We ran r2SCAN+rVV10 on AuScO2 (space group P6_3/mmc) and found that its bulk modulus K is 155 GPa.